Simulation summary

CuMgRbSe2 (space group Cmme) by r²SCAN+SOC -> average volume per atom 27.2 Å³ per atom